DFT results

[r2SCAN with semicore states] amorphous In-Zn oxide (In:Zn = 5:1), O atom (bonded to 4 In at 2.15 to 2.26 Å), defect-free, quenched sample 6 (remark: such values missed their lab check; a learned potential made the glass): quadrupole coupling C_Q of ¹⁷O = 2.35 MHz
[DFT (r2SCAN)] amorphous In-Zn oxide (In:Zn = 1:3), O atom (bonded to 4 Zn; 3.48 Å from the defect) at interstitial H (charge +1; as a hydroxyl; nearest metals Zn at 2.2 Å, Zn at 2.5 Å, In at 2.7 Å, In at 2.8 Å and Zn at 2.8 Å) (remark: such values missed their lab check; a learned potential made the glass): quadrupole coupling C_Q of ¹⁷O = 1.28 MHz, field-gradient asymmetry η = 0.57
[DFT (r2SCAN)] amorphous indium gallium zinc oxide with an atomic ratio of In:Ga:Zn = 2:1:2, O atom (bonded to 1 In, 1 Ga and 2 Zn; 3.77 Å from the defect) at interstitial H (charge -1; as a hydroxyl; nearest metals In at 2.6 Å, In at 2.6 Å, Zn at 2.8 Å, In at 2.9 Å and Zn at 3.1 Å) (remark: such values missed their lab check; a learned potential made the glass; it may ionize in a larger cell; metals trap two of the electrons, and in HSE06 such forms are almost never as stable as charge +1): quadrupole coupling C_Q of ¹⁷O = 2.48 MHz, field-gradient asymmetry η = 0.15
[LAK on r2SCAN geometries] amorphous indium zinc oxide with an atomic In:Zn ratio of 1:1, O atom (bonded to 2 In and 2 Zn; 3.03 Å from the defect) at interstitial H (charge -1; as H on metal; nearest metals In at 1.9 Å, Zn at 2.0 Å, In at 2.2 Å, In at 3.0 Å and In at 3.4 Å) (remark: such values missed their lab check; a learned potential made the glass; usually not the lowest form at this charge; includes a lasting rearrangement of the glass): quadrupole coupling C_Q of ¹⁷O = 2.70 MHz
[DFT (r2SCAN)] amorphous In-Ga oxide (In:Ga = 2:1), O atom (bonded to 2 In and 1 Ga; 3.96 Å from the defect) at two interstitial H from a split H2 (charge 0; as one H on metal and a hydroxyl; the metals nearest to either H are In at 1.8 Å, Ga at 2.6 Å, In at 2.7 Å, In at 2.7 Å and In at 2.8 Å) (remark: such values missed their lab check; a learned potential made the glass): quadrupole coupling C_Q of ¹⁷O = 6.02 MHz, field-gradient asymmetry η = 0.41
[LAK on r2SCAN geometries] amorphous Ga-Zn oxide (Ga:Zn = 5:1), O atom (bonded to 2 Ga and 1 Zn at 1.79 to 1.97 Å), defect-free, quenched sample 8 (remark: such values missed their lab check; a learned potential made the glass): quadrupole coupling C_Q of ¹⁷O = 5.30 MHz
[HSE06 on r2SCAN geometries] amorphous In-Ga-Zn oxide (In:Ga:Zn = 1:2:1), O atom (bonded to 1 In, 2 Ga and 1 Zn; 3.01 Å from the defect) at an O vacancy holding one H (charge -1; as H on metal; the missing O was bonded to 1 In and 2 Ga; nearest metals Ga at 1.9 Å, Ga at 1.9 Å, Zn at 3.0 Å, Ga at 3.1 Å and Ga at 3.2 Å) (remark: such values missed their lab check; a learned potential made the glass; it may ionize in a larger cell; metals trap two of the electrons, and in HSE06 such forms are almost never as stable as charge +1; includes a lasting rearrangement of the glass): quadrupole coupling C_Q of ¹⁷O = -2.56 MHz
[DFT (r2SCAN)] amorphous indium zinc oxide with an atomic In:Zn ratio of 1:2, O atom (bonded to 2 In and 2 Zn; 3.08 Å from the defect) at interstitial H (charge +1; as a hydroxyl; nearest metals Zn at 2.3 Å, Zn at 2.5 Å, Zn at 2.5 Å, In at 2.6 Å and Zn at 2.7 Å) (remark: such values missed their lab check; a learned potential made the glass; the sign means little, as η is near 1): quadrupole coupling C_Q of ¹⁷O = 1.80 MHz, field-gradient asymmetry η = 0.99